* cyclo[CH(O)CHCHCHCH]_ad + O_ad → cyclo[CCH(O)CHCHCH]_ad + OH_ad on the (10-15) surface of Ru: optB88-vdW//rev-vdW-DF2 (remark: the same calculation in rev-vdW-DF2 missed its lab check) activation energy relative to the separately adsorbed reactants 1.73 eV
* corundum (aluminum oxide), copper-for-aluminum substitution, charge +1, spin 1/2, about C1 symmetry, nucleus: Al with 6 O at 1.84 to 1.96 Å, 2.81 Å from the atom with the most spin: PBEsol on HSE06 geometries (remark: the isotropic part lacks core polarization) isotropic ²⁷Al HFCC -6.84 MHz, axial part b of the aluminum-27 hyperfine interaction (A∥ = A<sub>iso</sub> + 2b) 0.45 MHz
* (101) surface of α-cristobalite SiO<sub>2</sub> with 4.9 NH<sub>2</sub> groups per nm², band of the scissor of NH2 bonded to Hf and Si (one mode per cell) at the reacting site after the step N-H* + Hf(NEtMe)4 → N-Hf(NEtMe)3* + HNEtMe, 1.6 nm² cell: r2SCAN+rVV10 (remark: such values missed their lab check in r2SCAN+rVV10; one of several forms of this termination; the product may have lower forms) harmonic frequency 1602 cm⁻¹, harmonic wavenumber ν̃ of the deuterated analogue (D instead of H) 1192 cm⁻¹
* the gas-phase reaction Si(CH3)3(OCH3) + Si(OH)(NH2)3 → Si(CH3)3(OSi(NH2)3) + CH3OH, second reactant: a molecular model of a silanol on nitride; surface modeled: silicon nitride: ωB97M-V//ωB97X-D3(BJ) (remark: not checked against measurements) enthalpy barrier at 298 K with respect to the free reactants on the singlet potential energy surface 104.0 kJ mol⁻¹
* the gas-phase ion-pair formation e⁻ + n-C4H10 → CH3CHCH2CH3⁺ + H⁻ + e⁻, parent molecule: butane: PBE0-D3(BJ)//ωB97X-D3(BJ) (remark: not checked against measurements) E<sub>th</sub> (thermochemical, 0 K) 10.59 eV
* Zn at the Ru(0001)/β-Si<sub>3</sub>N<sub>4</sub>(0001) coincidence interface, one solute atom per 1.58 nm², matched at 25:3 surface cells, rotated by 30°, Si3N4 strained by 2.6% and 2.6%: GGA-PBEsol (remark: the same calculation in r2SCAN missed its lab check; an idealized interface, with no sites tried inside the Si3N4) Rice-Wang embrittlement energy per solute atom, signed negative for embrittlers and positive for cohesion enhancers, solute ending up on the Ru fracture surface -0.28 eV
* gas-phase dissociative electron attachment e⁻ + Se(SiMe3)Cl → Se(SiMe3) + Cl⁻: B2GP-PLYP-D3(BJ)//ωB97X-D3(BJ) (remark: not checked against measurements) E<sub>th</sub> (thermochemical, 0 K) -0.94 eV
* P–Lu pair (neutral atoms, isolated), lowest electronic state found, spin-unrestricted: scalar-relativistic r2SCAN ⟨S**2⟩ at r = 2 Å 0.00, ⟨S**2⟩ at r = 2.2 Å 0.00
* Si–K pair (neutral atoms, isolated), lowest electronic state found, positive if the K end is positive: scalar-relativistic r2SCAN dipole moment μ at an interatomic distance of 0.45 Å 1.24 D, dipole moment μ at an interatomic distance of 0.5 Å 1.34 D, dipole moment μ at an interatomic distance of 0.6 Å 1.83 D, dipole moment μ at an interatomic distance of 0.7 Å 2.20 D, dipole moment μ at an interatomic distance of 0.8 Å 4.23 D, dipole moment μ at an interatomic distance of 0.9 Å 4.12 D
* Mo_W with an adjacent Se vacancy in freestanding single-layer 2H-WSe<sub>2</sub>: rev-vdW-DF2 (remark: a lower bound, as the guest's own compounds aren't counted; not checked against measurements) ΔE<sub>f</sub>, neutral charge state, W-rich, Mo supplied by bcc Mo 1.59 eV, ΔE<sub>f</sub>, neutral charge state, Se-rich, Mo supplied by bcc Mo 0.85 eV
* a-InGaZnO (In:Ga:Zn = 4:2:3), Zn atom (neighbours O at 1.97, 1.98, 2.15 and 2.20 Å; nearest metal In at 3.06 Å; 2.03 Å from the defect) at an O vacancy (charge +1; the missing O was bonded to 3 In and 1 Zn; nearest metals Zn at 2.0 Å, In at 2.1 Å, In at 2.6 Å, In at 3.1 Å and Zn at 3.6 Å): HSE06 on r2SCAN geometries (remark: a learned potential made the glass; it may ionize in a larger cell; this form is never the stable one in HSE06) atomic s spin population ρ<sub>s</sub> in the PAW sphere 0.018 electrons, p-orbital spin population in the atom's PAW sphere 0.011 electrons, d-projected spin population within the atomic PAW sphere 0.002 electrons
* 4H hexagonal SrCeO3, stress-free: HSE06 on r2SCAN+rVV10 geometries (remark: not checked against measurements; the 4H hexagonal cell is probably only metastable; the 4H hexagonal cell's phonons weren't tested) total energy with respect to the perovskite phase 467.4 meV per formula unit
* substitutional Ir on the Pd site in amorphous Pd<sub>78</sub>Cu<sub>6</sub>Si<sub>16</sub>, mean over sites: RPBE on r2SCAN geometries (remark: not checked against measurements; a learned potential made the glass; sites were chosen for an easy hop of the host's atom) binding energy of the solute–V_Pd pair at neighbouring sites (positive = bound) -0.06 eV, migration barrier into a neighboring Pd vacancy 0.45 eV
* amorphous MoO3 with 4.1 OH per nm² (a model of molybdenum's native oxide), reaction O-H* + MoCl5 → O-MoCl4* + HCl at a full inhibitor layer of aniline (bound by aniline + OH* → C6H6N* + H2O; 2.7 per nm²), 1.46 nm² cell, gas at 10 Pa: transition-state theory on optB88-vdW//r2SCAN+rVV10 (remark: not checked against measurements; a higher saddle may lie on the way; a structure isn't fully relaxed; from a constrained structure, not a true saddle; one patch of a glass that a learned potential made; with estimated vibrations) log10 of the site-normalized net reaction rate in s⁻¹ at 250 °C, with competing channels neglected 4.1, log10 of the site-normalized net reaction rate in s⁻¹ at 400 °C, with competing channels neglected 3.7, log10 of the site-normalized net reaction rate in s⁻¹ at 550 °C, with competing channels neglected 3.1
* gas-phase reaction TaCl2(NMe2)3 → TaCl(NMe2)3 + Cl: a collision-limit estimate on r2SCAN-D4//PBE0-D3(BJ) (remark: not checked against measurements) maximum possible log10 k∞ at 200 °C, k∞ in s⁻¹ -28.4, maximum possible log10 k∞ at 300 °C, k∞ in s⁻¹ -20.5, maximum possible log10 k∞ at 400 °C, k∞ in s⁻¹ -14.9
* organosilicate glass (SiCOH) with CH3/Si = 1/3 (Si<sub>30</sub>C<sub>10</sub>O<sub>55</sub>H<sub>30</sub> model), reaction Si-O + HF → Si-F + H-O of one molecule with one Si-O bond, at one 1.62 Å bond picked as typical, with the attacked Si bonded to 4 O, and the leaving O to 2 Si at an angle of 132° to the bond, in the product: r2SCAN+rVV10 (remark: the glass is a bond-switching model) leaving-group distance d(Si–O_lg) at the attacked Si 3.40 Å, Si(attacked)–F(molecule) distance 1.58 Å, distance of the transferred hydrogen atom from the molecule's fluorine atom 3.32 Å, d(O_leaving–H_transferred) 0.97 Å
* BCl3 adsorbed on fluorinated β-Ga2O3(010), with 2.9 terminal F and 8.7 bridging F per nm², coverage 0.73 per nm², intact: RPBE-D3//r2SCAN+rVV10 (remark: not checked against measurements; the surface is metastable, as it has a lower form) adsorption energy E<sub>ads</sub> (negative = exothermic) -0.92 eV
* Mo thermal ALD on Mo(110) with MoF<sub>6</sub> as the precursor and Al(CH<sub>3</sub>)<sub>3</sub> as the co-reactant, doses: 10 Pa for 2 s then 100 Pa for 10 s, with 5 s purges: a mean-field microkinetic model on rev-vdW-DF2 (worse than guessing on published processes) (remark: this model missed its lab check; saturation is unsure, as dense layers rebuild the surface; no growth of Mo, with solid C favoured; that may be false, as this functional puts deposition too far uphill) net Mo atom uptake per ALD cycle at 100 °C 0.00 atoms/nm², net Mo atom uptake per ALD cycle at 200 °C 0.00 atoms/nm², net Mo atom uptake per ALD cycle at 300 °C 0.00 atoms/nm², net Mo atom uptake per ALD cycle at 400 °C 0.00 atoms/nm²
* He–Pd pair (neutral atoms, isolated), lowest electronic state found, head-on collision, by centre-of-mass energy: scalar-relativistic CCSD(T) (remark: not checked against measurements) minimum interatomic separation R<sub>min</sub> in a collision at 1000 eV 0.2724 Å, minimum interatomic separation R<sub>min</sub> in a collision at 3000 eV 0.1534 Å
* a-InGaZnO (In:Ga:Zn = 4:1:1), In atom (bonded to 5 O; 3.99 Å from the defect) at an O vacancy holding one H (charge -1; as H on metal; the missing O was bonded to 2 In, 1 Ga and 1 Zn; nearest metals Zn at 1.8 Å, In at 1.8 Å, Zn at 2.5 Å, In at 2.7 Å and In at 3.5 Å): LAK on r2SCAN geometries (remark: such values missed their lab check, which had only other elements; a learned potential made the glass; it may ionize in a larger cell; metals trap two of the electrons, and in HSE06 such forms are almost never as stable as charge +1) QCC C_Q for In-115 -255 MHz
* CeO2 in Fm-3m, fluorite-type structure, in shear on (001) along [110], other stresses relaxed: r²SCAN (remark: this method missed its lab check; in r2SCAN an instability sets in before the peak) theoretical shear strength at the first true-stress peak 10.8 GPa, theoretical shear strength normalised by the shear modulus 0.197
* Lu vacancy on the Al/Lu-terminated (100) surface of L1_2 Al<sub>3</sub>Lu, ideal cut, lowest-energy termination: r²SCAN (remark: not checked against measurements; uses lower magnetic states in which it wasn't relaxed) TS imaginary frequency (magnitude) 2.9 THz
* gaseous WCl(OH)⁻, anion of: chloro(hydroxo)tungsten: ωB97M-V//ωB97X-D3(BJ) GS spin multiplicity 4
* MoBr<sub>3</sub>⁻ formation by electron attachment to gas-phase MoClBr<sub>3</sub> with loss of a neutral chlorine atom: r2SCAN-D4//ωB97X-D3(BJ) (remark: not checked against measurements) E<sub>th</sub> (thermochemical, 0 K) 1.17 eV
* Ga(NMe2)3 adsorbed on amorphous InGaZnO4 with 6.9 OH per nm², coverage 0.86 per nm², intact: r2SCAN+rVV10 (remark: not checked against measurements; one small patch, and a learned potential made the glass; counts from the monomer, though the vapour can be largely dimers; the surface is metastable, as it has a lower form; a bond of the surface opens) adsorption energy E<sub>ads</sub> (negative = exothermic) -2.91 eV
* free-standing wurtzite (P6_3mc) AlN(10-10) slab with 6 cation layers, 2×1 cell, with 2 HF taken up on each face per 31 Å² cell: PBEsol on r2SCAN+rVV10 geometries (remark: not checked against measurements; sensitive to the arrangement of H) absolute value of the vacuum-level discontinuity across the film 0.01 eV
* NiCp2 adsorbed on Ni/Si-terminated NiSi(111): r2SCAN+rVV10//rev-vdW-DF2 (remark: the same calculation in rev-vdW-DF2 missed its lab check) E<sub>ads</sub> (negative if bound) -1.77 eV, E<sub>f</sub> [reference phases: Ni(s), CH<sub>4</sub>(g), H<sub>2</sub>(g)] 12.29 eV
* bare TiN(100) surface, bis(tert-butylimido)bis(dimethylamido)molybdenum adsorbed on a full inhibitor layer of butylphosphonic acid (bound by BuPO3H2 → PC4H10O3* + ½ H2; 5.6 per nm²), less one molecule per cell,, 1.78 nm² cell, gas at 10 Pa: transition-state theory on rev-vdW-DF2//r2SCAN+rVV10 (remark: not checked against measurements; with estimated vibrations) log10 θ<sub>eq</sub> of the intact molecule at 250 °C, neglecting reactions -10.5
* aluminum arsenide, aluminum monovacancy, charge -3, atom: As with 3 Al at 2.40 to 2.41 Å, 2.2 Å from the defect: r²SCAN As Bader charge q (ground state) -1.79 e, Bader charge difference Δq of As (defective minus pristine crystal) 0.20 e
* 4H-SiC(0001), with one OH on each top Si atom, O atom (bonded to O of the surface; accepting 2 H bonds from O) of adsorbed atomic O, coverage 1.02 per nm²: r2SCAN+rVV10 (remark: an idealized termination; at best metastable, as a reacted form is lower) O–O(surface) bond distance 1.47 Å, shortest HB length r<sub>HB</sub> (H to acceptor, accepted from O–H) 1.53 Å, vertical offset Δz from the highest non-H atom of the pre-adsorption surface 1.0 Å
* Al in place of Hf in the a-HfO<sub>2</sub> stack between TiN(001) electrodes, with an added 5.2 O/nm², 9.4 Å from the electrode's outer plane at interface 2, in the amorphous HfO2, at a site bonded to 7 O, 8.6×10¹³ per cm²: r²SCAN (remark: one site in one model; includes a wider rearrangement of the stack; not checked against measurements) formation energy with E<sub>F</sub> pinned to the electrode's Fermi level, against fcc Al and hcp Hf 2.85 eV
* gaseous GaMe2(acac)⁺, doublet, cation of: (acetylacetonato)dimethylgallium: ωB97X-D3(BJ) bond angle ∠(O–Ga–O) 98 °